chalcopyrite-type CuPN2, under uniaxial strain of +2.4% in the [001] direction, other dimensions fixed
functional: r²SCAN
total energy per atom referenced to zero strain: 5.640 meV atom⁻¹
σ_uniaxial (tensile > 0): 8.431 GPa

GaIBr (No. 12)
functional: LDA
compression modulus: 15 GPa

BiYLi2Te4 (No. 10)
functional: PET-OMat-S (machine-learned potential)
modulus of rigidity (Hill average): 18.17 GPa
aggregate Young's modulus Y (VRH): 45.59 GPa
Hill-averaged Poisson ratio: 0.254
polycrystalline longitudinal sound velocity: 3.087 km s⁻¹
polycrystalline transverse sound velocity: 1.772 km s⁻¹
Debye temperature derived from elastic moduli: 189.7 K

HfTaTi2N4 (Pmm2), on the lattice of HfZrTi2N4
functional: HSE
calculated electronic band gap: 0.00 eV

AuAg2 (C2/m)
functional: OFR2
mean atomic volume: 16.9 Å3/atom

TaVCN (No. 187)
functional: r²SCAN
mean atomic volume: 11.6 Å3/atom

InCu (No. 191)
functional: GGA-PBEsol
resistivity ρ at 300 K: 8.7 μΩ·cm

zirconium monosulfide (No. 189)
functional: r²SCAN
remark: without LO-TO splitting
ω_max(Γ): 376 cm^-1

WNbS2Se2 (P-6m2)
functional: BEEF-vdW
mean atomic volume: 21.6 Å3/atom

Cu2WNbTa2 (No. 65)
functional: LDA+SOC
average DOS within approximately ±0.2 eV of the Fermi level: 0.643 states/eV per atom

IrRuTiCd (No. 44)
functional: HSE
mean atomic volume: 15.3 Å3/atom

Sn3S5Se (No. 157), under biaxial strain of +1.5% in the (0001) plane
functional: HSE06+D3(BJ)
remark: without LO-TO splitting
ω_max(Γ): 335 cm^-1

ZrIn2F6 (No. 12), under uniaxial strain of -1% in the [100] direction
functional: r²SCAN
total energy per atom referenced to zero strain: 0.294 meV atom⁻¹
σ_uniaxial (tensile > 0): -0.440 GPa

LiMgCuSn (F-43m)
functional: GGA-PBEsol
remark: doubtful: two programs disagree under PBEsol
resistivity ρ at 300 K: 13.3 μΩ·cm

MgS2 (No. 205)
functional: MACE-MPA-0+D3(BJ) (machine-learned potential)
mean atomic volume: 18.7 Å3/atom

LaTaN2O (Fmm2)
functional: TASK
hole effective mass (harmonic mean over directions): 1.739 m₀

PbSn2Si5 (No. 111), under uniaxial strain of -2.25% in the [001] direction, other dimensions fixed
functional: PET-MAD-S 1.6 (machine-learned potential)
lowest optical phonon frequency at Γ (imaginary shown as negative): 53.87 cm^-1

AgBaNaGeSe4 (No. 82)
functional: HSE
calculated lowest direct bandgap: 2.031 eV
hole effective mass (harmonic mean over directions): 0.874 m₀

Fe6AlGaSi4 (I4/mmm), +3% uniaxial strain along [001]
functional: HSE
calculated electronic band gap: 0.00 eV

In5N4As (No. 44)
functional: PET-OMat-S (machine-learned potential)
compression modulus: 97 GPa

ordered In0.25Al0.75N (No. 6)
functional: r²SCAN
calculated lowest direct bandgap: 2.620 eV

Br2ICl (No. 12)
functional: HSE06+D3(BJ)
remark: doubtful: it relaxed to a cell whose proportions differ from the given one's by over 8%
compression modulus: 11 GPa

ordered Sc0.5Al0.5N (No. 166), under biaxial strain of +3% in the (0001) plane
functional: PBEsol on HSE06 bands + SOC
300 K electron mobility averaged over x, y and z: 301.1 cm2/V·s
mean electron mobility in the plane of strain at room temperature: 327.2 cm2/V·s
μn (300 K, normal to strain plane): 248.6 cm2/V·s
μh (strain-plane average, 300 K): 182.7 cm2/V·s

Sn2ZnY (No. 129), under biaxial strain of +1% in the (001) plane
functional: HSE
lowest optical phonon frequency at Γ (imaginary shown as negative): 58.53 cm^-1

Rb3CuI2 (Immm)
functional: HSE03
polycrystalline transverse sound velocity: 1.207 km s⁻¹
Debye temperature derived from elastic moduli: 108.2 K

CdBiO2Cl (P21/m)
functional: OFR2
calculated electronic band gap: 3.11 eV

ordered InP0.5As0.5 (No. 156), under biaxial strain of +1.2% in the (0001) plane
functional: HSEsol
calculated lowest direct bandgap: 0.665 eV

GaCuRh2 (No. 225)
functional: TM
calculated electronic band gap: 0.00 eV

LaScNi2Al4 (Amm2)
functional: MACE-MPA-0 (machine-learned potential)
modulus of rigidity (Hill average): 45.52 GPa
aggregate Young's modulus Y (VRH): 113.8 GPa
Hill-averaged Poisson ratio: 0.250
polycrystalline longitudinal sound velocity: 5.313 km s⁻¹
polycrystalline transverse sound velocity: 3.068 km s⁻¹
Debye temperature derived from elastic moduli: 390.1 K

Cs2SiS3 (No. 12)
functional: PET-MAD-S 1.6 (machine-learned potential)
E_form: -1.37 eV/atom

AgCa2LiBr6 (No. 146), under uniaxial strain of +3% in the [1-100] direction
functional: r²SCAN
lowest optical phonon frequency at Γ (imaginary shown as negative): 41.94 cm^-1

GaAl2Lu2N5 (No. 166), under uniaxial strain of -3.6% in the [1-100] direction, other dimensions fixed
functional: r²SCAN
lowest optical phonon frequency at Γ (imaginary shown as negative): 62.88 cm^-1
one-third of the trace of the high-frequency dielectric tensor: 7.090
static refractive index n(0) averaged over directions: 2.663